First-principles data

Compound & Space group & Case & Theory & Remark & Result \\
\hline
B2 AlPd & Pm-3m & - & DFT-PBEsol & doubtful & average DOS within approximately ±0.2 eV of the Fermi level 0.471 states/eV per atom; Fermi-surface average of v$_{F}$ 5.859 10⁵ m/s \\
orthorhombic tantalum niobium carbide (TaNbC$_{2}$) & Pmm2 & - & DFT (LDA) & - & average DOS within approximately ±0.2 eV of the Fermi level 0.778 states/eV per atom; Fermi-surface average of v$_{F}$ 3.618 10⁵ m/s \\
TiInN2 & C2/m & -0.5% uniaxial strain along [010] & DFT-PBE & - & average DOS within approximately ±0.2 eV of the Fermi level 0.414 states/eV per atom; strain energy 0.305 meV atom⁻¹; uniaxial stress (+ tensile, − compressive) -1.602 GPa \\
orthorhombic PdPtGeSi & Pmc2$_{1}$ & in the unit cell of PtNiGeSi & DFT-PBEsol & - & average DOS within approximately ±0.2 eV of the Fermi level 0.230 states/eV per atom \\
orthorhombic gallium vanadium sulfide (GaVS$_{4}$) & Cmmm & - & DFT-r2SCAN & doubtful & average DOS within approximately ±0.2 eV of the Fermi level 0.332 states/eV per atom \\
rhombohedral In$_{2}$PSb & R$\bar{3}$m & (0001) biaxial strain, ε = +1% & DFT-PBEsol & - & average DOS within approximately ±0.2 eV of the Fermi level 0.484 states/eV per atom; Fermi-surface average of v$_{F}$ 7.881 10⁵ m/s; strain energy 0.999 meV atom⁻¹; mean biaxial stress (tension positive) 0.906 GPa \\
monoclinic Al$_{2}$AsN & Cm & +1% biaxial strain parallel to (010), zero out-of-plane strain & revTPSS & - & average DOS within approximately ±0.2 eV of the Fermi level 0.044 states/eV per atom \\
tetragonal indium silver telluride (InAgTe$_{2}$) & P$\bar{4}$2$_{1}$m & (100) biaxial strain, ε = +4.5% & revTPSS & doubtful & average DOS within approximately ±0.2 eV of the Fermi level 0.242 states/eV per atom \\
tetragonal Fe$_{6}$GeSi & P4/mmm & +2% biaxial strain parallel to (001), zero out-of-plane strain & DFT-PBE & - & average DOS within approximately ±0.2 eV of the Fermi level 0.775 states/eV per atom; spin polarization around the Fermi energy -47.69 %; highest spin moment of any atom 2.252 Bohr magnetons; strain energy 10.92 meV atom⁻¹; mean biaxial stress (tension positive) 7.175 GPa \\
tetragonal Li$_{3}$Cr$_{2}$Zn$_{3}$ intermetallic & P4mm & +1.5% biaxial strain parallel to (001), zero out-of-plane strain & DFT-PBE & - & average DOS within approximately ±0.2 eV of the Fermi level 0.516 states/eV per atom; spin polarization around the Fermi energy -12.06 %; highest spin moment of any atom 3.698 Bohr magnetons; strain energy 1.551 meV atom⁻¹; mean biaxial stress (tension positive) 1.141 GPa \\
B2 lithium auride & - & - & WC & - & average DOS within approximately ±0.2 eV of the Fermi level 0.237 states/eV per atom \\
Sb2TiScO6 & Pmm2 & - & DFT-PBE & - & average DOS within approximately ±0.2 eV of the Fermi level 0.293 states/eV per atom; spin polarization around the Fermi energy 44.66 %; highest spin moment of any atom 0.250 Bohr magnetons \\